DFT results

AM05 run on PdNiGeSi (space group Pmc21) finished: electronic DOS in a window of about ±0.2 eV centered on the Fermi energy = 0.278 states/eV per atom
PBEsol run on Hf2MgN (space group Cmcm), on the lattice of Hf2ZnN finished: electronic DOS in a window of about ±0.2 eV centered on the Fermi energy = 0.405 states/eV per atom
WC run on epsilon-Ag3Sn (space group Pmmn) finished: electronic DOS in a window of about ±0.2 eV centered on the Fermi energy = 0.267 states/eV per atom
LDA run on HfSnO (space group P3m1) finished: electronic DOS in a window of about ±0.2 eV centered on the Fermi energy = 0.299 states/eV per atom, mean carrier speed at the Fermi energy = 6.855 10⁵ m/s